Compound	Space group	System	Functional	Result	measured
beta-tin germanium	No. 141	-	PET-OMat-S (machine-learned potential)	relative energy (diamond lattice taken as zero) 249.4 meV per atom	-
HfTiO4	Pmmm	-2% biaxial strain in the (001) plane	r2SCAN meta-GGA	calculated band-gap energy 2.3 eV	HfTiO4 (orthorhombic, Pbcn): optical gap = 3.42 eV (film, annealed, indirect allowed transition, XPS Hf:Ti 0.38:0.62, optical absorption)